Simulation summary

BaPd₄Au₈ (No. 139) by DFT (r2SCAN) (remark: metallic, and in good metals electrons carry most of the heat) => B/G 4.20, longitudinal sound velocity 3.32 km s⁻¹, shear sound velocity 1.41 km s⁻¹, average elastic wave velocity vm 1.59 km s⁻¹, θ_Debye 179 K, minimal lattice thermal conductivity (k_min) 0.48 W m⁻¹ K⁻¹
Ti₂Ni₃Zn (No. 123) by DFT (r2SCAN) => unscreened Drude ħω_p 3.86 eV, lowest principal unscreened plasma frequency 3.60 eV, position of the lowest plasmon resonance 14.53 eV, solar-weighted absorptance of an optically thick sample 44 %, luminous transmittance of a 10 nm thick film 27 %, spectral width of the hyperbolic regime 0.00 eV
Ca₂BiO₄ (No. 227) by DFT (r2SCAN) => O quadrupolar coupling constant CQ (absolute value) 6.47 MHz, highest-frequency O NQR line 1.94 MHz
KCeAuSe₃ (No. 63) by r2SCAN+rVV10 => electron band mass 45.00 mₑ
Cs3AcTh2Te6 (C2/m) by r2SCAN+rVV10 => calculated band gap 0.00 eV
Y₂MgPt₂ (No. 127) by DFT (r2SCAN) => DOS at the Fermi level (SOC included) 0.61 per eV per atom, E_coh with spin-orbit coupling 5.11 eV/atom
Al₂Te₂O₇ (No. 15) by DFT (r2SCAN) => per-atom electron population of the occupied O(2p) states 5.1, mean energy of the filled oxygen 2p states measured from the valence band edge -3.17 eV
KTl₂USe₄ (No. 10) by r2SCAN+rVV10 => conduction-band density-of-states effective mass 10 mₑ, electron effective density of states (Nc) at room temperature 8.1e+20 cm⁻³, energy separation to the next conduction band of the same spin 0.00 eV, mh* 1.2 mₑ, hole density-of-states effective mass 1.8 mₑ, Nv at room temperature 5.8e+19 cm⁻³
C₁₄H₁₀MnN₆Ni (No. 12) by r2SCAN+rVV10 => mass per unit volume 1.68 g/cm3
Cr2Rh8Pt (C2/m) by DFT (r2SCAN) => mean Bader charge on chromium atoms 0.94 e, mean Bader charge on rhodium atoms -0.19 e, mean Bader charge on platinum atoms -0.35 e
K₂CaV₂O₇ (No. 2) by DFT (r2SCAN) => compression modulus 34 GPa
RbFeUS₃ (No. 63) by DFT (r2SCAN) => Bader volume averaged over Rb sites 27.9 Å3, Bader volume averaged over Fe sites 13.0 Å3, Bader volume averaged over U sites 19.6 Å3, Bader volume averaged over S sites 30.6 Å3
TlMgScCl₆ (No. 163) by r2SCAN+rVV10 => minimum Sc–Cl interatomic distance 2.49 Å, minimum Mg–Cl interatomic distance 2.50 Å, minimum Tl–Cl interatomic distance 3.15 Å
Ca₆ZnIn (No. 139) by DFT (r2SCAN) => compression modulus 24 GPa
LaMnN₃ (No. 2) by DFT (r2SCAN) => energy above the ground-state hull 59 meV/atom, E_coh per atom 5.18 eV/atom, mass per unit volume 5.77 g/cm3
TiGa2Al (I4/mmm) by DFT (r2SCAN) => shortest Ga–Ga bond length 2.68 Å, minimum Ti–Al interatomic distance 2.68 Å
KYCuBr5 (C2/c) by r2SCAN+rVV10 => mean energy of the filled bromine 4p states measured from the valence band edge -3.25 eV
Ca2AuGe3 (Fmmm) by DFT (r2SCAN) => DOS at the Fermi level (SOC included) 0.14 per eV per atom
LaPrZr2O7 (Imma) by r2SCAN shifted to the HSE06 gap => long-wavelength index of refraction 2.03, clamped-ion dielectric permittivity ε(∞) 4.11, index of refraction n for 589 nm light 2.07, optical anisotropy Δn in the long-wavelength limit 0.001, Δn at 589 nm 0.001, Abbe number Vd 40
K₄Al₃Si₃O₁₂Cl sodalite by DFT (r2SCAN) => C11 117 GPa, C12 61.4 GPa, C44 41.6 GPa
Sr₂CeF₈ (No. 121) by hybrid DFT (HSE06) => calculated Eg^dir 4.97 eV, calculated fundamental gap including spin–orbit effects 4.84 eV, calculated smallest same-k valence-to-conduction gap with SOC 4.84 eV
EuMg₂H₆ (No. 123) by DFT (r2SCAN) => C11 89.5 GPa, C12 8.2 GPa, C13 31.0 GPa, C33 93.6 GPa, C44 18.0 GPa, C66 38.1 GPa
Tl₃Nd₂AcTe₆ (No. 12) by r2SCAN+rVV10 shifted to the HSE06 gap (remark: 4f levels left out) => calculated onset–gap separation (E_onset − E_gap) 1.11 eV, threshold energy for direct absorption of 10 per micrometer 2.86 eV, direct absorption coefficient at 589 nm 0.011 per μm, ideal PCE at 0.5 μm absorber thickness (direct transitions only) 7.2 %
Pd2Au3Zn (P-1) by DFT (r2SCAN) => mean Bader charge on palladium atoms -0.08 e, mean Bader charge on gold atoms -0.16 e, mean Bader charge on zinc atoms 0.64 e
Mg₇Zr (No. 187) by DFT (r2SCAN) => real part ε1 of the complex permittivity for 633 nm light -13, optical dielectric constant (imaginary part, 633 nm) 19
Ca₄RuIr₂ (No. 12), 193Ir Mössbauer spectroscopy by DFT (r2SCAN) => Ir isomer shift relative to Ir metal 2.32 mm/s
Al₆C₃N₂ (No. 166) by DFT (r2SCAN) => mean Bader charge on aluminum atoms 2.41 e, mean Bader charge on carbon atoms -3.17 e, mean Bader charge on nitrogen atoms -2.47 e
BaAg2Sn3 (P6/mmm) by DFT (r2SCAN) => compression modulus 52 GPa
K₂HgF₅ (No. 15) by r2SCAN shifted to the HSE06 gap => calculated onset–gap separation (E_onset − E_gap) 0.07 eV, threshold energy for direct absorption of 10 per micrometer 2.21 eV, direct absorption coefficient at 589 nm 0.78 per μm, ideal PCE at 0.5 μm absorber thickness (direct transitions only) 17.9 %
LiSrRhF₆ (No. 149) by DFT (r2SCAN) => Bader volume averaged over Li sites 3.0 Å3, Bader volume averaged over Sr sites 17.6 Å3, Bader volume averaged over Rh sites 11.9 Å3, Bader volume averaged over F sites 15.2 Å3
Sc₂NbRu₃ (No. 65) by DFT (r2SCAN) => B/G 2.00, longitudinal sound velocity 6.05 km s⁻¹, shear sound velocity 3.32 km s⁻¹, average elastic wave velocity vm 3.70 km s⁻¹, θ_Debye 436 K, minimal lattice thermal conductivity (k_min) 1.1 W m⁻¹ K⁻¹
PrRu2B2 (Fddd) by DFT (r2SCAN) => ρλ product along the least favorable axis 31.3 ×10⁻¹⁶ Ω m²